First-principles data

Compound; Symmetry; Theory; Remark; Formation energy [eV per atom]
cesium indium iodide Cs3In2I5; C2/m; DFT-LDA; -; -1.4
yttrium tantalum selenide Y3TaSe7; Cmcm; HSE; doubtful: it includes the strain energy of another functional's geometry; -1.6
lanthanum ruthenium rhodium boride LaRu2RhB2; Cmmm; GGA-PBEsol; -; -0.5
scandium copper sulfide ScCuS2; P-421m; optB88-vdW; -; -1.5
barium silver titanium fluoride BaAg2TiF8; P2/m; PET-MAD-S 1.6 (machine-learned potential); -; -3.0
LaCaPTe; R3m; GGA-PBEsol; -; -1.6
calcium thallium nitride CaTlN; P4/nmm; PET-OMAD-S (machine-learned potential); -; -0.4
hafnium zirconium lead oxide HfZr2PbO8; I-42m; r²SCAN; -; -3.0